F trapped at a vacancy of Nb in Nb2N (P-31m) (F next to 3 Nb and 3 N) was studied in r2SCAN+rVV10 on rescaled r2SCAN geometries (remark: not checked against measurements), where its Eb of interstitial F to the vacancy (no ZPE, Eb > 0 for attraction) equals 2.40 eV and its energy released when the vacancy captures an interstitial F atom (positive if exothermic, with r²SCAN zero-point correction) equals 2.42 eV.
Within binary-encounter-Bethe (BEB) theory on G0W0 levels//ωB97X-D3(BJ), gaseous HfCl2(NMe2) (name: dichloro(dimethylamido)hafnium) (remark: not checked against measurements) is found to have a maximum of the total ionization cross section σ_ion(E) for electron collisions of 20.0 Å² and an electron impact energy at maximum σ_ion of 69 eV.
Within transition-state theory on PBEsol, one Ti atom adsorbed on the Pt(111) slab with an applied equibiaxial tensile strain of 3% (remark: not checked against measurements) is found to have a k_hop per path along the easiest direction (T = 25 °C) of 1.2e+06 s⁻¹, a k_hop per path along the easiest direction (T = 100 °C) of 2.5e+07 s⁻¹, a k_hop per path along the easiest direction (T = 250 °C) of 8e+08 s⁻¹ and a k_hop per path along the easiest direction (T = 400 °C) of 5.5e+09 s⁻¹.
Within HISS, B on Ga's site next to Ca on Ga's site in wurtzite GaN (P63mc) (net spin 2 μB at charge +1 and 1 μB at charge 0) (remark: the same atoms are lower as another defect; such values missed their lab check) is found to have a vertical emission energy for radiative capture of an electron by the defect in charge state +1 of 2.90 eV and an E_abs for hole photoemission to the valence band from q = +1 (vertical) of 1.15 eV.
Within PBEsol on HSE06 geometries, interstitial iron (Feᵢ) in zinc blende gallium monoarsenide (F4̄3m, no. 216) (charge +1, spin 3/2, about C3v symmetry, nucleus: As with 4 Ga at 2.39 to 2.46 Å, 5.01 Å from the atom with the most spin) (remark: the isotropic part lacks core polarization; in a test radical the isotropic part was over 25% off the all-electron value) is found to have a Fermi contact hyperfine constant of ⁷⁵As of 5.21 MHz and a ⁷⁵As anisotropic hyperfine constant b (A∥ = a + 2b) of 2.26 MHz.
orthorhombic antipolar Hf₀.₅Zr₀.₅O₂ (space group No. 61, Pbca) containing strontium on 3.12% of its cation sites and charge-balancing oxygen vacancies on 1.56% of its O sites (clamped to the polar phase's (111) plane at +3% biaxial strain, in its own lowest orientation, one quasi-random Zr16Hf15SrO63 cell) was studied in HSE06 on r2SCAN+rVV10 geometries (remark: not checked against measurements), where its energy above the polar Pca2_1 film equals 4.1 meV per formula unit.
Sr₅Ti₄O₁₃ in the Ruddlesden-Popper structure with 1 substitutional Ca on the Sr sublattice per 2-formula-unit cell (stress-free, space group P1, the ideal Ruddlesden-Popper cell's axes a ≤ b) was studied in GGA-PBEsol (remark: not checked against measurements), where its a-axis length equals 3.885 Å, its b equals 3.892 Å, its c-axis lattice constant equals 35.557 Å, its V/f.u. equals 268.76 Å³, its mean angle subtended at a shared anion by adjacent octahedral cations equals 172.2 ° and its maximum deviation of the cell angles from 90° equals 0.2 °.
The band of the rock of CH3 bonded to Al (mixed with the bend of OH bonded to two Al; antisymmetric Al-C stretch of CH3 bonded to Al; the 3rd highest in wavenumber of 3 such; 7 modes per cell) at the reacting site after the step O-SiMe3* + Al2Me6 → O-Al2Me5* + SiMe4 (earlier: SiMe3(NMe2) binds at O-H and loses NMe2 as HNMe2) on hydroxylated α-Al2O3(0001), with 15.3 bridging OH per nm² (1.4 nm² cell) was studied in rev-vdW-DF2 (remark: not checked against measurements; the product may have lower forms; less sure, as it couples to atoms that were held), where its infrared band strength per cell for out-of-plane polarisation equals 8.5 km/mol.
Within rev-vdW-DF2, an ordered monolayer of the alcohol C8H18O (R-OH → RO* + ½ H2, R = octyl) on clean copper (100) surface (3.94 molecules per nm², 1 per cell) (remark: not checked against measurements) is found to have a reaction energy per molecule relative to the uncoated surface and gas-phase molecules (negative = favorable) of -1.00 eV, a SAM formation energy per area vs the unfunctionalized surface and gas-phase precursor (favorable when negative) of -4.0 eV/nm² and a bare-surface work function Φ0 of 4.82 eV.
Within rev-vdW-DF2, I adlayer on the mixed Al/Ru-terminated RuAl(110) surface (1.01 nm² cell) is found to have a work function of the adsorbate-covered surface at 6.9 per nm² of 4.65 eV, a Bader net charge per adsorbed species (mean) at 6.9/nm² of -0.32 e, a work function of the adsorbate-covered surface at 7.9 per nm² of 4.27 eV, a Bader net charge per adsorbed species (mean) at 7.9/nm² of -0.33 e, a work function of the adsorbate-covered surface at 8.9 per nm² of 4.58 eV and a Bader net charge per adsorbed species (mean) at 8.9/nm² of -0.32 e.
Within rev-vdW-DF2, the SiIOCH₃* → SiOCH₃* + I* step on ZrSi₂(021) with Si termination and axes c < a < b (remark: not checked against measurements) is found to have a ΔrE for separately adsorbed species of -0.92 eV.
Randomly placed Co atoms on Ni sites in nickel monosilicide (Pnma, no. 62) (12.0 per 100 lattice sites, or 24% of the Ni sites) was studied in GGA-PBEsol, where its Fermi-level DOS per atom equals 0.28 states/(eV atom).
Within RPBE, B in place of Si at the coincidence-lattice heterointerface of C54 TiSi₂(001) and body-centred cubic Ta(110) (one solute atom per 1.18 nm², matched at 6:15 surface cells, rotated by 10.7°, Ta strained by 1.6% and 0.2%, with a the shortest axis and c the longest) (remark: the same calculation in r2SCAN missed its lab check; an idealized interface, with no sites tried inside the Ta; may depend strongly on the coverage; the conductor would break within itself first) is found to have a solute-induced change in the work of separation per solute atom in the Rice-Wang model, solute on the TiSi₂ side after fracture (negative = embrittling) of -0.26 eV.
Within TASK, N substituting for O near the a-HfO₂/a-In₃GaZn₂O₈ interface (0.5 Å into the amorphous In3GaZn2O8 from interface 1, at a site bonded to 1 Ga + 1 Hf + 1 Zn) (remark: one site in one model; includes a wider rearrangement of the stack; not converged with the cell's size; its depth differs with its charge; the same calculation in HSE06 missed its lab check) is found to have a disproportionation energy U_eff for 2 D^q → D^(q+1) + D^(q−1), q = +4 of -1.00 eV and a disproportionation energy U_eff for 2 D^q → D^(q+1) + D^(q−1), q = +3 of 1.38 eV.
Ruthenium diffusion by exchange with a vacancy in niobium disilicide (P6₂22, no. 180) (on Nb's site, paired with a vacancy of Nb) was studied in r²SCAN (remark: not checked against measurements), where its Eb(solute–vacancy), with Eb > 0 for attraction equals 0.40 eV.
Within DD-PBE0, F on O's site in amorphous In-Ga-Zn oxide (In:Ga:Zn = 1:3:6) (at an O site originally bonded to Ga at 1.93 Å, Zn at 1.96 Å, Zn at 1.99 Å, Zn at 2.05 Å) (remark: a learned potential made the glass; not checked against measurements; one site in one model; includes a lasting rearrangement of the glass) is found to have a Fermi level, counted upwards from the conduction band minimum, at which the ion takes two electrons and parts into a neutral O vacancy and a distant ion (charge +1) of 0.21 eV.